First-principles data

A Ga atom (bonded to 4 O; to 5 O without the defect; 3.02 Å from the defect) at interstitial H (charge -1; as a hydroxyl; nearest metals In at 2.5 Å, In at 2.7 Å, Ga at 2.9 Å, In at 3.0 Å and Ga at 3.0 Å) in low-density a-InGaZnO$_4$ (ρ = 5.53 g/cm³) was studied in LAK on r2SCAN geometries (remark: such values missed their lab check; a learned potential made the glass; it may ionize in a larger cell; metals trap two of the electrons, and in HSE06 such forms are almost never as stable as charge +1), where its nuclear quadrupole coupling constant C_Q of ⁷¹Ga equals 17.0 MHz.